Calculated properties

| crystal | space group | case | functional | result |
|---|---|---|---|---|
| In4SnSe4 | Pa-3 | (111) surface | r²SCAN | IP 5.6 eV |
| InLaS3 | Pnma | - | an optimally tuned hybrid (PBE-based) | optimally tuned αSR 24.4 %; spatial spread of the Wannier orbital on which the hybrid functional is tuned 2.69 Å² |
| Cu2CaRaO4 | P4/mmm | - | r²SCAN+U | D_calc 6.89 g/cm^3; formation energy ΔEcp relative to the most competing phases 51 meV per atom |
| ScTeS | Cmcm | - | r²SCAN+rVV10 | D(EF) 0.248 per eV per atom |
| C15 Co2Zr | - | (311) face | r²SCAN | E_surf 2.3 J m⁻² |
| Pb3TlSe4 | Cmmm | - | r²SCAN+rVV10 | shear modulus G 20 GPa; modulus of elasticity in tension 53 GPa |
| tetragonal palladium sulfide | - | - | r²SCAN | shear modulus G 36 GPa; modulus of elasticity in tension 98 GPa |
| Tc5Si | C2/m | (101) face | r²SCAN | E_surf 2.4 J m⁻² |
| Fe2K4O5 | P21/c | - | HSE | calculated minimum direct band gap 4.20 eV |
| GaAsO4 | C2221 | - | r²SCAN | lattice thermal conductivity κa at 300 K from r2SCAN BTE calculations 3.27 W/(m K); κph(300 K) parallel to b from the Peierls–Boltzmann equation at the r²SCAN level 3.43 W/(m K); lattice contribution to the c-axis thermal conductivity at 300 K from Boltzmann transport theory at the r2SCAN level 5.59 W/(m K); phonon mean free path at which the normalized cumulative κL reaches 0.5 (BTE with r2SCAN, T = 300 K) 29.9 nm; isotopically pure average lattice thermal conductivity at 300 K (r2SCAN, BTE) 4.10 W/(m K); four-phonon contribution to the total scattering rate of heat-carrying phonons at 300 K (BTE, r2SCAN) 39.7 % |
| cubic perovskite VBaO3 | - | - | r²SCAN | minimum ħω_p over polarizations 3.10 eV; intermediate principal plasma energy normalized to the largest 1; fraction of incident solar radiation absorbed by a flat surface 69 %; light transmittance τv of a layer of thickness 10 nm under daylight illumination 83 %; Q_LSP (−ε′/ε″) at 633 nm 0.00; reflectivity at 633 nm 15 % |
| Zr5Sc2O13 | R3 | - | r²SCAN, of the electrons alone, at long wavelengths | optical anisotropy Δn 0.009; n 2.208 |